Computed values

compound & symmetry & functional & elongation of the equilibrium crystal habit & degree of flatness of the equilibrium particle shape & area fraction of the dominant facet family in the Wulff shape [%] & surface energy weighted by Wulff facet area fractions [J/m^2] & formation energy E_f of 5 nm NPs [eV/atom] & equilibrium crystal shape (ECS) sphericity Ψ \\
\hline
Cu₂HgSnTe₃S & Cm, #8 & r2SCAN+rVV10 & 1.02 & 1.073 & 15 & 0.46 & -0.104 & 0.96 \\